| formula | space group | system | theory | remark | result |
|---|---|---|---|---|---|
| (10-10)-cut slab of B4 (wurtzite, P63mc) AlN with 6 cationic layers and vacuum on both sides | - | 2×1 lateral supercell (A = 31 Å²), top and bottom surfaces each carrying 1 NH3 | r2SCAN+rVV10 | not checked against measurements | mean Bader charge of the cations in cation layer 1, counted inward from the surface and averaged over the two faces 2.40 e; mean Bader charge of the cations in cation layer 2, counted inward from the surface and averaged over the two faces 2.41 e; mean Bader charge of the cations in cation layer 3, counted inward from the surface and averaged over the two faces 2.42 e |
| CH3N(C)CH3 adsorbed on the W(110) surface | - | - | optB88-vdW//rev-vdW-DF2 | the same calculation in rev-vdW-DF2 missed its lab check | formation energy taking CH4(g), NH3(g) and H2(g) as reference states 1.68 eV |
| InGaZnO4 (amorphous, low density, 5.53 g/cm³) | - | In atom (neighbours O at 2.06, 2.13, 2.14, 2.19 and 2.22 Å; nearest metal Ga at 3.00 Å; 3.96 Å from the defect) at an O vacancy (charge +2; the missing O was bonded to 3 In and 1 Ga; nearest metals In at 1.7 Å, Ga at 2.5 Å, In at 2.5 Å, In at 2.6 Å and Zn at 3.0 Å) | r2SCAN ΔSCF | not checked against measurements; a learned potential made the glass; includes a lasting rearrangement of the glass; without the cell's charged background, about 0.2 eV higher per unit of positive charge | ΔBE(In 3d) relative to the In mean in the defect-free film 0.20 eV |
| clean C54-TiSi2(001) | - | surface Ti atom (bonded to 8 Si, and to Cl and Hf of the adsorbate; level with the adsorbate-free surface's top heavy atom; one of 2 alike) beside intact adsorbed HfCl4, adsorbate coverage of 0.64 per nm² | PBEsol ΔSCF on r2SCAN+rVV10 geometries | its lab check passed, but had no case like this; the thin slab distorts; the surface is metastable, as it has a lower form; partly dissociated, with a bond stretched by over 18% | Ti 2p3/2 CLS relative to the substrate component 0.56 eV |
| perovskite phase of BaTiO3 | - | (001) thin film, -1% in-plane biaxial strain, Cm symmetry | r2SCAN+rVV10 | not checked against measurements; functionals give different space groups | mean barium–ligand distance 2.824 Å; shortest nearest-neighbour bond length at Ba sites 2.771 Å; ECoN(Ba) 11.9; largest barium shift from the ideal position 0.10 Å; mean titanium–ligand distance 1.952 Å; shortest nearest-neighbour bond length at Ti sites 1.844 Å |
| the reaction RuH(PF3)3* → Ru(PF3)3* + H* on Al-terminated RuAl(100) | - | - | optB88-vdW//rev-vdW-DF2 | this method puts whole depositions too far uphill | reaction energy with each species adsorbed separately -0.57 eV |
| Si(100)-(2×1):F with one F per dimer atom | - | etch step (*Si)2(*SiF)SnF + HF(g) → (*Si)(*SiF)SnF2 + *SiH (HF breaking the Sn-Si back bond; Sn in place of the reacting Si atom), 1.18 nm² slab model | HSE06-D3(BJ)//r2SCAN+rVV10 | not checked against measurements | pre-reaction adsorption energy (negative = favorable) -0.55 eV; energy of reaction (infinitely separated reactants to product) 0.33 eV |
| amorphous SiO2 with a surface OH density of 4.1 nm⁻² | - | etch step (*O)2SiF2 + HBr(g) → (*O)SiBrF2 + *OH (HBr breaking the Si-O back bond; once the site has reacted with 1 HF), 1.45 nm² slab cell, reaction at the Si with starting bonds of 1.57 and 1.58 Å to F and 1.60 and 1.61 Å to O, of which the 1.61 Å one is cleaved | HSE06-D3(BJ)//r2SCAN+rVV10 with a CCSD(T) cluster correction | not checked against measurements; one patch of a glass that a learned potential made; one site of one small amorphous model; the surface is metastable, as it has a lower form | pre-reaction adsorption energy (negative = favorable) -0.45 eV; energy of reaction (infinitely separated reactants to product) 0.15 eV |
| a C dangling bond (backed by three Si) near the interface of Al2O3 on 4H-SiC(0001) | - | 1.0 Å into the 4H-SiC from interface 2, the C face, (000-1), of 4H-SiC against Al2O3, total charge 0, reaction: among the atoms of C• + H2, a step that breaks C-H and Al-H and forms C-H, Al-H and Al-H | HISS | one path at one site in one model; the dangling bond's spin starts on another atom; an end point may not be fully relaxed; the same calculation in HSE06 missed its lab check | FS energy referenced to the separated reactants, neutral dangling bond and gas-phase H2 0.87 eV; ΔE(∞), reactants and products each at infinite separation 0.28 eV |
| hydroxyl-covered wurtzite-type ZnO(0001) bearing 5.6 bridge-bonded OH groups per square nanometer | - | surface Zn atom (bonded to 4 O; 1.3 Å below the adsorbate-free surface's top heavy atom; one of 3 alike) beside reacted GaMe3 (split into C2H6Ga (on O) and CH3 (on Zn)), adsorbate coverage of 0.92 per nm² | r2SCAN on r2SCAN+rVV10 geometries | the slab has an unscreened polarization field; other products may be lower | net Bader charge of the zinc atom in the ground state 1.28 e; Zn Bader charge (core-hole state, incl. hole charge) 1.85 e; initial-state Zn 2p3/2 CLS range over like atoms (max − min) 0.31 eV |
| amorphous HfO2 with 6.7 OH/nm² | - | reaction [C5H7O2]* + HfCl4 → Cl* + [C5H7O2]HfCl3* at a full inhibitor layer of acetylacetone (enol) (bound by Hacac + OH* → C5H7O2* + H2O; 3.3 per nm²), surface cell area 1.19 nm², p = 10 Pa | transition-state theory on HSE06-D3(BJ)//r2SCAN+rVV10 | not checked against measurements; from a constrained structure, not a true saddle; in the adsorbed product the ligand only bridges to the surface; one patch of a glass that a learned potential made; the product can fall back, so it assumes a further step that takes 1 s; the top may be a constrained point on the way into the layer; with estimated vibrations | log10 of net reaction events per site per second at 150 °C, disregarding competing reactions 4.1; log10 of net reaction events per site per second at 250 °C, disregarding competing reactions 3.5; log10 of net reaction events per site per second at 350 °C, disregarding competing reactions 1.0 |
| an O vacancy with added 2 H near the interface of orthorhombic Hf0.5Zr0.5O2(100) on amorphous SiO2 | - | 0.7 Å into the orthorhombic Hf0.5Zr0.5O2 from interface 1 | TASK | one site in one model; a metastable level in HSE06; the same calculation in HSE06 missed its lab check | trap level E_t(+2/+1) referenced to E_V of orthorhombic Hf0.5Zr0.5O2 4.72 eV; trap level E_t(+1/0) referenced to E_V of orthorhombic Hf0.5Zr0.5O2 2.82 eV |
| gas-phase dissociation Ta(NMe2)⁻ → Ta⁻ + NMe2 | - | - | ωB97M-V//ωB97X-D3(BJ) | not checked against measurements; an atom's spin-orbit lowering may be too small | energy of dissociation at 0 K 3.78 eV |
| surface reaction MoOI_ads → MoI_ads + O_ads on single-crystal Mo(321) | - | - | RPBE//rev-vdW-DF2 | - | E_a from the adsorbed reactant 0.63 eV |
| Hf on S's site in free-standing monolayer 2H-MoS2 | - | - | dielectric-dependent range-separated hybrid r2SCAN | such values missed their lab check | E(+/0) - E_VBM 0.70 eV; E_CBM - E(+/0) 2.06 eV; position of the +1/0 defect transition level relative to E_vac -5.96 eV |
| adsorbed Ta5 cluster on the basal plane of monolayer 1T-HfS2 | - | most stable cluster geometry obtained, surface reaction not included | rev-vdW-DF2 | the same calculation in r2SCAN+rVV10 missed its lab check | E_b = [n E_adatom/slab − E_cluster/slab − (n − 1) E_slab]/n 0.60 eV; formation energy per atom with respect to bulk metal 2.19 eV; per-atom atomization energy of the supported cluster, to free atoms and the bare surface 6.07 eV |
| splitting of chemisorbed HCHO into adsorbed HCO and a hydrogen adatom on Si-terminated TaSi2(10-12) | - | - | RPBE//rev-vdW-DF2 | the surface itself rearranges | E_a from the adsorbed reactant 1.11 eV; transition-state energy referenced to the vapour-phase reactant -0.03 eV |
| Ru(EtCp)2 adsorbed on bare NiSi(010), in the setting Pnma, whose b is the shortest axis | - | adsorbed without dissociation, 0.44/nm² | r2SCAN+rVV10 | the thin slab distorts; the surface is metastable, as it has a lower form | net Bader charge of the adsorbate 0.00 e; work function shift upon adsorption -0.91 eV |
| titanium at a Σ5 coincidence-site-lattice symmetric tilt boundary in fcc Ir, (210) plane and [001] tilt axis | - | on Ir sites, solute coverage 6.05 atoms/nm² | DFT-r2SCAN | - | minimum Ti-Ir distance 2.56 Å; titanium solute charge by Bader partitioning 1.61 e; normal expansion relative to the clean grain boundary -0.02 Å |
| gas-phase dissociation Ru(CO)3(thf) → Ru(CO)3 + THF | - | thf: tetrahydrofuran | PBE0-D3(BJ)//ωB97X-D3(BJ) | not checked against measurements | bond cleavage energy at 0 K 1.23 eV |
| gas-phase dissociative ionization e⁻ + Ta(NtBu)Br → Ta(NtBu)⁺ + Br + 2 e⁻ | - | - | PBE0-D3(BJ)//ωB97X-D3(BJ) | not checked against measurements; a ground state's spin is unsure | thermodynamic threshold (T = 0 K) 10.73 eV |
| restructured bare (010) surface of β-Ga2O3 following adsorption of 5.1 molecules of HBr per square nanometer | - | removal of one surface atom as GaBr3(g), A = 1.37 nm² per surface cell | HSE06//r2SCAN+rVV10 | not checked against measurements; a rebuilt layer, which a real surface needn't reach; an upper bound | ΔE_removal at the most favorable site found, with any ligands drawn from the surface 3.09 eV |
| gas-phase ion-pair formation e⁻ + Hf(NH2)(NMe2)2 → Hf(NH2)(NMe2)⁺ + NMe2⁻ + e⁻ | - | - | PBE0-D3(BJ)//ωB97X-D3(BJ) | not checked against measurements | thermodynamic threshold (T = 0 K) 9.27 eV |
| gaseous ReO2Br | - | name: bromodioxorhenium | ωB97X-D3(BJ) | - | Re–O distance (center to ligand) 1.676 Å; distance between Re and Br 2.345 Å; θ(Br–Re–O) 123 deg; O–Re–O angle 115 deg |
| the third transition state in the aqueous cleavage of the Si-O bond of SiF3-OSiH3 (a cluster model of SiO2) by H3PO4 | - | 3 further explicit waters, etchant at 1 mol/L, associative path; at this point: H transfer | B3LYP-D4/C-PCM | - | Si(central)–O(leaving) bond length 1.811 Å; absolute value of the imaginary frequency 561 cm^-1 |
| H diffusion toward the bulk at the tetragonal MoSi2(112) surface with Si termination | - | weakest-bound of 8 H adatoms per supercell (9.7 atoms/nm²), from its preferred subsurface site in the top 2.15 Å to its preferred site 2.15 to 4.3 Å below the surface, others still adsorbed | BEEF-vdW on rescaled rev-vdW-DF2 geometries | not checked against measurements | overall activation barrier E_a (not ZPE-corrected) 0.31 eV |
| reaction Ni(cyclo[CCHCHCHCH])(Cp)* → Ni(Cp)* + cyclo[CCHCHCHCH]* on Ni-terminated δ-Ni2Si(100) (axes b < a < c) | - | - | harmonic transition-state theory on RPBE//rev-vdW-DF2 | - | log10 of the forward rate constant in s⁻¹ at 200 °C 7.5; log10 of the forward rate constant in s⁻¹ at 300 °C 8.4; log10 of the forward rate constant in s⁻¹ at 400 °C 9.1; log10 of the reverse rate constant in s⁻¹ at 300 °C, per site at unit coverages 11.8 |
| isolated system of one neutral phosphorus atom and one neutral thallium atom | - | lowest-energy state found, separate α and β spatial orbitals | scalar-relativistic LDA | unlike r2SCAN's | N_α − N_β at R = 0.4 Å 0.00; N_α − N_β at R = 0.45 Å 0.00; N_α − N_β at R = 0.5 Å 0.00; N_α − N_β at R = 2 Å 0.00 |
| β-Si3N4 | P63/m | C on N's site next to Ge on Si's site, charge -1, on the N site with 3 Si at 1.73 to 1.74 Å, atom: C with 2 Si at 1.73 Å and 1 Ge at 1.80 Å, part of the defect | DFT-r2SCAN | - | net Bader charge on C in the ground state -2.41 e |
| transition state of the gas-phase reaction Al(CH3CH(CH3)O)(CH3)2 + HOSiH2OSiH2OH → Al(OSiH2OSiH2OH)(CH3CH(CH3)O)(CH3) + CH4 | - | singlet path, step 1 of 2; path: direct proton transfer from the second OH; second reactant: a molecular model of a pair of neighbouring silanols; surface modeled: silica | ωB97X-D3(BJ) | - | Al–O separation for the bond created by the reaction 3.25 Å; Al-O MBO (bond formed on reaction) 0.08; H–C separation for the bond created by the reaction 1.51 Å; H-C MBO (bond formed on reaction) 0.37; H–O separation for the bond created by the reaction 3.28 Å; H-O MBO (bond formed on reaction) 0.00 |
| gas-phase reaction Ge(NEtMe)2 → GeH(NEtMe) + MeN=CHMe | - | - | r2SCAN-D4//PBE0-D3(BJ) | not checked against measurements | one-step enthalpic barrier at 298 K 133.2 kJ mol⁻¹ |
| gaseous Mo(PhEt) | - | name: (ethylbenzene)molybdenum | PBE0-D3(BJ)//ωB97X-D3(BJ) | not checked against measurements | ionization energy without geometry relaxation 5.66 eV; adiabatic ionization energy 5.67 eV; VEA 0.49 eV; adiabatic electron affinity E_ea 0.54 eV; first VDE of the corresponding monoanion 0.51 eV |